Compound & Space group & System & Method & Remark & Result \\
\hline
Al2TaNbN4O2 & P1 & -1.6% uniaxial strain along [100] & PET-OMat-S (machine-learned potential) & - & energy relative to the unstrained cell 1.257 meV/atom; uniaxial stress, positive in tension -1.503 GPa \\
SnSiO4 & F-43m & - & SCAN & - & volume 22 Å³ per atom \\
ZrWMo4N6 & P3m1 & +2.4% uniaxial strain along [1-100], other dimensions held & PET-MAD-S 1.6 (machine-learned potential) & - & energy relative to the unstrained cell 7.941 meV/atom; uniaxial stress, positive in tension 10.04 GPa \\
CuBiTeCl2 & Cmcm & - & MS2 & doubtful: it includes the strain energy of another functional's geometry & formation energy -0.4 eV per atom \\
MgGeSi2O6 & R3 & - & rev-vdW-DF2 & - & hole mass (harmonic mean over directions) 1.276 m_e \\
GaAl2BP4 & Pm & -2% biaxial strain in the (001) plane & MACE-MPA-0 (machine-learned potential) & - & energy relative to the unstrained cell 5.475 meV/atom; mean in-plane stress, positive in tension -2.372 GPa \\
wurtzite aluminium antimonide & - & -2.25% uniaxial strain along [0001], other dimensions held & revPBE+D3(BJ) & - & energy relative to the unstrained cell 5.607 meV/atom; uniaxial stress, positive in tension -2.855 GPa \\
VTaO4 & Cmc21 & - & PBE+U & - & mean electron effective mass 1.28 electron masses \\
tetragonal NbRu & - & +0.5% uniaxial strain along [110] & PBE & - & density of states within about 0.2 eV of the Fermi level 1.164 states/eV per atom; mean Fermi velocity 4.635 10⁵ m/s; energy relative to the unstrained cell 0.177 meV/atom; uniaxial stress, positive in tension 0.778 GPa \\
WMoO6 & P4mm & - & PBEsol & - & formation energy -2.1 eV per atom \\
BaAg2SnS4 & I222 & - & PBEsol & doubtful: the gap is so narrow that the bands may be inverted & hole mass (harmonic mean over directions) 0.384 m_e \\
KScHf2O6 & Amm2 & at 10 GPa & PET-OMAD-S+D3(BJ) (machine-learned potential) & - & volume 13 Å³ per atom \\